indium oxide (In$_2$O$_3$) in P$\bar{4}$m2 by SevenNet-l3i5 (machine-learned potential) => energy of formation -1.24 eV per atom [measured: In2O3 (cubic, Ia-3): formation enthalpy -925.79 kJ/mol (298.15 K)]
ZrHfO$_4$ in P4/mmm by SevenNet-l3i5 (machine-learned potential) => energy of formation -3.37 eV per atom